| formula | symmetry | case | method | surface energy per unit area [J/m2] |
|---|---|---|---|---|
| La2InGe | Amm2 | (010) surface, 13.9 Å film | DFT-r2SCAN | 1.09 |